DFT results

ScPdIn$_2$, thin (001)-oriented layer, thickness ≈ 11 Å, indices referred to the ordered cell, Al substituted for the outermost In by r²SCAN -> theoretical band gap 0.00 eV
rhombohedral Pd$_3$Au$_3$Ag$_3$InSn$_5$ (R3) by HISS -> theoretical band gap 0.00 eV